Computed values

dicobalt hexacarbonyl tert-butylacetylene adsorbed on fluorinated bixbyite Y2O3(111), with 3.1 bridging F per nm², undissociated, 0.52 molecules/nm² by r2SCAN+rVV10 (remark: not checked against measurements; a bond of the surface opens) => adsorption energy (negative if bound) -1.63 eV
first transition state in the aqueous cleavage of the Sn-O bond of Sn(CH3)(OH)2-OSn(OH)2CH3 (a cluster model of a tin-oxo resist) by HF with H3O⁺, 3 further explicit waters, etchant at 1 mol/L, its parts already together, a path on which the metal first binds the new group; at this point: Sn-F forms and H transfer by B3LYP-D4/C-PCM (remark: the vibrations don't confirm a saddle) => Sn-O distance (bond to the leaving group) 2.056 Å, magnitude of the imaginary frequency 21 cm-1, Sn-F distance (forming bond) 2.969 Å, angle between the forming bond and the bond to the leaving group 72 degrees
zinc-blende ZnS [F-43m], Ag on Zn's site next to Cl on S's site, charge 0, atom: Cl with 3 Zn at 2.47 Å and 1 Ag at 2.83 Å, part of the defect by DFT-r2SCAN => Bader charge of Cl (ground state) -0.64 e
rhodium [Fm$\bar{3}$m], (111) cleavage through a layer of substitutional Hf on Rh sites, Hf areal density 4.0 nm⁻², i.e. 1 per 4 in-plane primitive cells, uncharged cell, interlayer spacing 2.19 Å at the cut by RPBE on rescaled r2SCAN geometries (remark: not checked against measurements; may be of another magnetic state) => relaxed work of separation (both faces together) 3.74 J/m²
O-vacancy defect near the interface of an amorphous ZrO$_{2}$ film on amorphous Al$_{2}$O$_{3}$, d = 0.0 Å from interface 1 into a-Al$_{2}$O$_{3}$, first shell 2 Al / 1 Zr by DFT-HSE06 (remark: one site in one model; the glass itself may hold the carrier; not converged with the cell's size; an unsure charge correction; a lower structure may be missing; this method missed its lab check) => transition level above valence band of amorphous ZrO2 (+2/+1) 4.62 eV, transition level below conduction band of amorphous ZrO2 (+2/+1) 0.45 eV, transition level above valence band of amorphous Al2O3 (+2/+1) 4.67 eV, transition level below conduction band of amorphous Al2O3 (+2/+1) 0.77 eV
bare (110) surface of In$_{0.5}$Ga$_{0.5}$As, etch step *Ga + *AsH2 + HBr(g) → *Ga-Br + AsH3(g) (HBr turning AsH2 into AsH3, with its Br going to Ga; once the site has reacted with 2 HBr), 1.46 nm² supercell by r2SCAN+rVV10 (remark: the alloy is an ordered stand-in) => zero-point correction to the activation barrier (from the start of the path) -0.04 eV, zero-point correction to the transition-state energy (relative to the separated reactants) -0.04 eV, zero-point correction to the reaction energy (from the separated reactants to the separated products) 0.01 eV
antiferrodistortive strontium titanate, Ti-site Co (Co$_{Ti}$), spin-polarized, total moment 4 μB at charge state -1 and 3 μB at charge state -2 by HISS (remark: depends on the cell's size; may include a distortion of the host itself; such barriers missed their lab check, and real ones can be far lower) => classical capture barrier from the configuration-coordinate curves (electron capture at charge -1) 0.24 eV, Marcus capture barrier (electron capture at charge -1) 0.26 eV, Marcus capture barrier (hole capture at charge -2) 0.19 eV
fluorine incorporated in place of oxygen in an amorphous oxide of In, Ga and Zn in the atomic ratio 2:1:3, oxygen position formerly bound to one gallium (1.87 Å) and three zinc atoms (1.97, 2.02, 2.20 Å) by HSE06 (relaxed in HSE06) (remark: a learned potential made the glass; not checked against measurements; one site in one model) => Fermi level, counted upwards from the conduction band minimum, at which the ion takes two electrons and parts into a neutral O vacancy and a distant ion (charge +1) 0.93 eV
zinc telluride, H–N complex (H$_{i}$–N$_{Te}$), most stable geometry for each charge state by DD-r2SCAN (remark: not checked against measurements) => relaxation volume (charge 0) -22.0 Å³, slope of the formation energy with tensile biaxial strain in the (001) plane (charge 0) 64 meV/%, slope of the formation energy with tensile strain under uniaxial stress along [110] (charge 0, minimum over orientations) 7 meV/%, slope of the formation energy with tensile strain under uniaxial stress along [110] (charge 0, maximum over orientations) 56 meV/%
molybdenum monocarbide [P$\bar{6}$m2], Ti in an interstitial position (Ti$_{i}$) by PBEsol on r2SCAN geometries (remark: not checked against measurements; it pushes an atom of Mo off its site) => solution energy (against bulk Ti) 6.93 eV
W vacancy near the interface of amorphous Al$_{2}$O$_{3}$ on monolayer WSe$_{2}$, 3.2 Å deep in single-layer WSe$_{2}$ (interface 2), Se-coordinated site, CN = 6 by TASK (remark: one site in one model; shallow levels aren't counted; includes a wider rearrangement of the stack; the carrier is trapped on other atoms nearby; a broken-symmetry spin state) => stable charge with the Fermi level at the VBM of monolayer WSe2 0.00 e, stable charge with the Fermi level at the CBM of monolayer WSe2 -3 e
gallium phosphide, H in an interstitial position (H$_{i}$), overall spin moment 1 μB when the defect charge is 0, 0 μB when it is -1, metastable arrangement when it is 0 by HISS (remark: one charge is never the lowest (negative U); such values missed their lab check) => vertical emission energy if radiative (electron capture at charge 0) 1.09 eV, vertical photoionization energy (electron release from charge -1) 2.25 eV, vertical emission energy if radiative (hole capture at charge -1) 0.30 eV, vertical photoionization energy (hole release from charge 0) 1.45 eV
zircon (ZrSiO$_{4}$), N–La complex (N$_{O}$–La$_{Zr}$), charge 0, spin 1, about Cs symmetry, nucleus: La with 7 O at 2.30 to 2.47 Å and 1 N at 2.67 Å, part of the defect, 2.67 Å from the atom with the most spin by r2SCAN on HSE06 geometries (remark: the ground state is unsure) => net spin on the atom (in its Voronoi cell) 0.024 electrons
gas-phase abstraction Pt(CH3)2(cod) + O → Pt(CH2)(CH3)(cod) + OH, cod: 1,5-cyclooctadiene by r2SCAN-D4//ωB97X-D3(BJ) (remark: the same calculation in ωB97M-V missed its lab check on transition metals' reaction enthalpies) => reaction enthalpy at 298 K -51.1 kJ/mol
Sn interstitial in a-Si$_{2}$N$_{2}$O, charge state q = +2, lowest-energy site per supercell, averaged over supercells by DFT-r2SCAN (remark: this method missed its lab check; a learned potential made the glass; the guest binds to a flaw of the glass in some cells) => distance from Sn to its nearest atom 2.14 Å
copper dialuminide [I4/mcm], P randomly substituted for Al, 2.9 defects per 100 lattice sites, i.e. 4% of the Al sublattice by DFT-PBEsol => root-mean-square displacement of the atoms from their lattice sites 0.06 Å, largest principal strain against the perfect crystal at equal volume (in any cell, uncertain by up to 2 points) 0.8 %